DFT results

Task: estimate the HISS + transition-state theory with r2SCAN prefactors result for H_i in a-In-Ga-Zn-O (In:Ga:Zn = 3:1:1) (mean value over the sites) (remark: a learned potential made the glass; not checked against measurements; only 6 of 32 sites gave a value; a larger cell would probably lower r2SCAN's barrier at most sites).
Answer: log10(k/s⁻¹) for the lowest-barrier M–H → hydroxyl conversion at 100 °C, q = -1 1.9, log10(k/s⁻¹) for the lowest-barrier M–H → hydroxyl conversion at 250 °C, q = -1 5.1 and log10(k/s⁻¹) for the lowest-barrier M–H → hydroxyl conversion at 400 °C, q = -1 7.0